Calculations on the reaction O-H* + SiHMe(OEt)2 → O-SiHMe(OEt)* + EtOH (first ligand exchange) on amorphous SiO2 with 4.1 OH/nm² (slab model with a 1.45 nm² lateral cell) with transition-state theory on ωB97M-V//r²SCAN+rVV10 with a CCSD(T) cluster correction (remark: r2SCAN+rVV10 missed its lab check on barriers; one patch of a glass that a learned potential made) yield a log10 of the rate constant of crossing the barrier in s⁻¹ (from the adsorbed state, 100 °C) of -4.5, a log10 of the rate constant of crossing the barrier in s⁻¹ (from the adsorbed state, 200 °C) of -0.9, a log10 of the rate constant of crossing the barrier in s⁻¹ (from the adsorbed state, 300 °C) of 1.5 and a log10 of the rate constant of crossing the barrier in s⁻¹ (from the adsorbed state, 400 °C) of 3.2.
Calculations on the reaction H* + H* → H2(g) (recombinative desorption) at neighbouring atoms of two dimers in one row (Ge-H and Si-H) on otherwise clean Ge(001)-2×1 (2.56 nm² cell) with transition-state theory on RPBE//r²SCAN+rVV10 (remark: r2SCAN+rVV10 missed its lab check on barriers) yield a log10 of the rate constant of crossing the barrier in s⁻¹ (300 °C) of 0.4, a log10 of the rate constant of crossing the barrier in s⁻¹ (400 °C) of 2.3 and a log10 of the rate constant of crossing the barrier in s⁻¹ (500 °C) of 3.7.
With transition-state theory on rev-vdW-DF2//r²SCAN+rVV10, we obtain for the reaction SiH2Cl2(g) → SiH2Cl* + Cl* (dissociative adsorption) at two neighbouring atoms of a step's edge (bare Si and bare Si) on otherwise H-terminated Si(001)-(2×1) with nonrebonded SB steps (slab model with a 4.73 nm² lateral cell) (remark: r2SCAN+rVV10 missed its lab check on barriers; a spin crossing wasn't calculated) a log10 of the rate constant of crossing the barrier in s⁻¹ (from the adsorbed state, 800 °C) of 11.5 and a log10 of the rate constant of crossing the barrier in s⁻¹ (from the adsorbed state, 1000 °C) of 11.6.
Calculations on the etch step (*Ge)2(*GeH)Ge(SH) + HF(g) + HF(g) → (*Ge)2(*GeH)GeF + HF(g) + H2S(g) (HF replacing SH, with a second HF as the proton's relay) on Ge(100)-(2×1), with one SH and one H on each dimer, and every SH on the same side of the row (at a site where one Ge atom starts bonded to S at 2.26, Ge at 2.45, Ge at 2.46, Ge at 2.50 Å, 1.28 nm² cell) with transition-state theory on RPBE//r²SCAN+rVV10 (remark: r2SCAN+rVV10 missed its lab check on barriers; the products lie above the transition state) yield a log10 of the rate constant of crossing the barrier in s⁻¹ (from the adsorbed state, 25 °C) of -2.4, a log10 of the rate constant of crossing the barrier in s⁻¹ (from the adsorbed state, 250 °C) of 3.7 and a log10 of the rate constant of crossing the barrier in s⁻¹ (from the adsorbed state, 600 °C) of 7.0.
With transition-state theory on ωB97M-V//r²SCAN+rVV10, we obtain for the reaction CH3* → CH2* + H* (decomposition of an adsorbed fragment; the group's H moves to a surface C atom that is bonded to its site) at the two atoms of one dimer (C-CH3 and bare C) on otherwise H-covered diamond(001)-2×1 (1.01 nm² cell) (remark: r2SCAN+rVV10 missed its lab check on barriers) a log10 of the rate constant of crossing the barrier in s⁻¹ (700 °C) of 4.6, a log10 of the rate constant of crossing the barrier in s⁻¹ (900 °C) of 6.0 and a log10 of the rate constant of crossing the barrier in s⁻¹ (1100 °C) of 7.0.
With transition-state theory on rev-vdW-DF2//r²SCAN+rVV10, we obtain for the reaction Ru(chd)(CO)3 → Ru(chd)(CO)2* + CO (neutral ligand's displacement; chd = 1,3-cyclohexadiene) on β-Si3N4(0001) with 6.0 NH2 and 6.0 NH per nm² (1.50 nm² cell) (remark: not checked against measurements; a lower path may exist) a log10 of the rate constant of crossing the barrier in s⁻¹ (from the adsorbed state, 100 °C) of -7.3, a log10 of the rate constant of crossing the barrier in s⁻¹ (from the adsorbed state, 200 °C) of -2.9, a log10 of the rate constant of crossing the barrier in s⁻¹ (from the adsorbed state, 300 °C) of -0.1 and a log10 of the rate constant of crossing the barrier in s⁻¹ (from the adsorbed state, 400 °C) of 1.9.
With transition-state theory on RPBE//r²SCAN+rVV10, we obtain for the reaction H* + H* → H2(g) (recombinative desorption) at neighbouring atoms of two dimers in one row (Si-H and Si-H) on H-terminated Si(001)-(2×1) with one P atom in the nearest equivalent surface site not bonded to the reaction site (hydrogen-free phosphorus atom, 2.36 nm² lateral cell) (remark: r2SCAN+rVV10 missed its lab check on barriers) a log10 of the rate constant of crossing the barrier in s⁻¹ (400 °C) of -1.7, a log10 of the rate constant of crossing the barrier in s⁻¹ (600 °C) of 1.9, a log10 of the rate constant of crossing the barrier in s⁻¹ (800 °C) of 4.2 and a log10 of the rate constant of crossing the barrier in s⁻¹ (1000 °C) of 5.8.